Mg substituting for Al at the Σ5 (310)[001] symmetric tilt grain boundary in θ-CuAl2, one solute atom per 0.91 nm² by RPBE (remark: not checked against measurements) → E_seg at the most stable segregation site, relative to a substitutional site in bulk CuAl₂ (negative if bound) -0.36 eV
Ti substituting for Al at the coincidence interface of Al-terminated θ-CuAl2(001) with TiN(001), one solute atom per 0.72 nm², matched at 1:4 surface cells, rotated by 0°, TiN strained by 0.3% and 0.3% by DFT (PBEsol) (remark: not checked against measurements; an idealized interface, with no sites tried inside the TiN) → E_seg at the most stable segregation site, relative to a substitutional site in bulk CuAl₂ (negative if bound) -0.17 eV
Cl substituting for Al at the metastable form of the coincidence interface of Al-terminated θ-CuAl2(001) with N-terminated WC-type TaN(0001), substituting on the most open Al site, one solute atom per 1.08 nm², matched at 3:15 surface cells, rotated by 15°, TaN strained by 0.1% and -3.7% by r2SCAN meta-GGA (remark: not checked against measurements; an idealized interface, with no sites tried inside the TaN; the clean interface may be only metastable; may depend strongly on the coverage; a lower structure may exist) → segregation energy relative to a substitutional site in bulk CuAl₂ (negative = favorable segregation) -0.68 eV
Ti substituting for Al at the coincidence interface of Al-terminated θ-CuAl2(001) with Ti(0001), A = 1.08 nm² per solute, coincidence lattice of 3:15 surface meshes, azimuthal rotation 15°, Ti strained by 0.1% and -3.6% by RPBE (remark: not checked against measurements; an idealized interface, with no sites tried inside the Ti; the partner has distorted; the interface was relaxed in a higher electronic state) → E_seg at the most stable segregation site, relative to a substitutional site in bulk CuAl₂ (negative if bound) -0.17 eV